First-principles data

| formula | space group | system | method | volume per atom [Å3/atom] |
|---|---|---|---|---|
| Ga1 In2 P3 | No. 119 | biaxial ε∥ = -2%, (001) plane | r2SCAN | 23.3 |